SbSe2 in C2/m was studied in r2SCAN+rVV10, where its calculated isolated monolayer bandgap equals 1.35 eV.
Within r2SCAN+rVV10, SrPb4Bi5Cu5O10Se5 in #85 is found to have a calculated isolated monolayer bandgap of 0.52 eV.
Li4Th2Bi2Te3 in #166 was studied in r2SCAN+D4, where its calculated isolated monolayer bandgap equals 1.36 eV.
Ti15S28 in P312 (orbitals: S Ti) was studied in r2SCAN+rVV10, where its calculated isolated monolayer bandgap equals 0.00 eV.
CaZnPbAs2 in #164 was studied in rev-vdW-DF2, where its calculated isolated monolayer bandgap equals 0.68 eV.
PbBiCuO2Te in #129 (orbitals: Bi Cu O Pb Te) was studied in r2SCAN+rVV10, where its calculated isolated monolayer bandgap equals 0.46 eV.